Within PBEsol, Ca2SiGeO6 (space group Fm-3m) is found to have a v_t (polycrystal) of 5.483 km/s and a θ_D from elastic constants of 846.0 K.
Fe₆Ge₂Si (space group P-62m) was studied in r2SCAN, where its v_t (polycrystal) equals 2.938 km/s and its θ_D from elastic constants equals 426.7 K.
Au₃NbSe₂Te₂ (space group Cmm2) was studied in PBEsol, where its v_t (polycrystal) equals 1.517 km/s and its θ_D from elastic constants equals 165.1 K.
Within HSE06, CuMg₄Sc₄Zn (space group Cmmm) is found to have a v_t (polycrystal) of 3.336 km/s and a θ_D from elastic constants of 397.7 K.